First-principles data

Compound & Space group & Case & Method & Remark & Result & observed \\
\hline
Cd2PCl2 & C2/m & - & MACE-MPA-0 (machine-learned potential) & doubtful: it relaxed to a cell whose proportions differ from the given one's by over 8% & formation energy -0.77 eV per atom & - \\
Cd2SiS4 & I-42m & +3% [100] uniaxial strain, lateral dimensions fixed & LDA & - & strain-induced change in total energy 2.995 meV per atom; axial stress under uniaxial loading (tensile positive) 1.575 GPa & - \\
Zn3SSeTe & Imm2 & - & rev-vdW-DF2 & - & electron effective mass 0.09 m_0 & - \\
Rb3NbSeTe3 & R3m & +1.2% biaxial strain in the (0001) plane & LDA & - & strain-induced change in total energy 0.652 meV per atom; avg. in-plane stress (+ = tension) 0.288 GPa & - \\
Ti6GaSi & Pm-3 & - & PET-OMat-S (machine-learned potential) & without LO-TO splitting & highest optical phonon frequency at Γ 315 cm-1 & - \\
TaHfScO6 & P42nm & uniaxial strain ε = +1.5% along [100] & MACE-MPA-0+D3(BJ) (machine-learned potential) & - & cell volume per atom 12.2 A^3/atom & - \\
NiRuZrSi2 & I-4m2 & - & SevenNet-0 (machine-learned potential) & - & Voigt–Reuss–Hill shear modulus 42.19 GPa; Young's modulus E in the Hill approximation 117.0 GPa; C11 199.9 GPa; C12 136.3 GPa; C13 157.7 GPa; C33 274.3 GPa & - \\
Ba6ZrO8 & Fm-3m & - & PET-MAD-S 1.6+D3(BJ) (machine-learned potential) & - & cell volume per atom 20.6 A^3/atom & - \\
Cd2SrBaO2S2 & P3m1 & - & r2SCAN & - & computed band-gap energy 2.44 eV & - \\
Ga2CuLa & R-3m & - & r2SCAN & - & density of states within about 0.2 eV of the Fermi energy 0.466 states/eV per atom; mean Fermi velocity ⟨v_F⟩ 5.440 10⁵ m/s; directionally averaged bare plasma frequency 4.534 eV; ħω_p,ab 4.925 eV; c-axis Drude plasma frequency 3.627 eV; product of resistivity and electron mean free path, averaged over directions 15.08 10⁻¹⁶ Ω m² & - \\
HfSiC2 & Pmn21 & - & r2SCAN & - & density of states within about 0.2 eV of the Fermi energy 0.141 states/eV per atom & - \\
GaN & P42/mnm & - & HSE06 & - & computed smallest valence-to-conduction band gap at the same k-point 3.195 eV & GaN (2H, P63mc): band gap = 3.44 eV (direct) \\
TiSiO4 & P63mc & - & MACE-MPA-0 (machine-learned potential) & without LO-TO splitting & highest optical phonon frequency at Γ 1063 cm-1 & - \\
H3OI & R3m & on the lattice of H3OBr & r2SCAN+D3(BJ) & - & lowest optical phonon frequency at Γ (imaginary shown as negative) 196.9 cm-1 & - \\
Al2CoY & Cmcm & - & PBEsol+DMFT & - & largest long-lived d-shell local moment in the paramagnetic state 0.143 Bohr magnetons; largest instantaneous d-shell magnetic moment 1.369 Bohr magnetons; quasiparticle mass enhancement 1/Z 1.160 & - \\
V4Se5S3 & Cm & - & HSE06+D3(BJ) & doubtful: the cell isn't fully relaxed & formation energy -0.95 eV per atom & - \\
PtNi3Nb2 & C2 & - & PBEsol & - & avg. distance from Pt to its 12 NNs 2.674 angstrom; avg. distance from Ni to its 12 NNs 2.665 angstrom & - \\
YBO2S & Cmc21 & - & HSE06 & - & computed band-gap energy 4.11 eV & - \\
InSc2Mg & Cmcm & - & MS0 & - & computed band-gap energy 0.00 eV & - \\
Al5InP3Sb3 & P3m1 & - & r2SCAN+rVV10 & doubtful: it includes the strain energy of another functional's geometry & formation energy -0.33 eV per atom & - \\
SnGeO4 & I-4m2 & 20 GPa & r2SCAN & - & volumetric change -8.896 % & - \\
K2TeBr4I2 & I4/m & under biaxial strain of -1.5% in the (001) plane & r2SCAN & without LO-TO splitting & highest optical phonon frequency at Γ 178 cm-1 & - \\
TaLi3Te4 & P-43m & - & PET-OMat-S (machine-learned potential) & - & cell volume per atom 37.0 A^3/atom & - \\
AlZnSr4 & P4/mmm & constrained to the Ca4ZnAl lattice & r2SCAN & - & ⟨d_NN⟩ 3.197 angstrom; average first-shell bond length around the Sr site 3.533 angstrom & - \\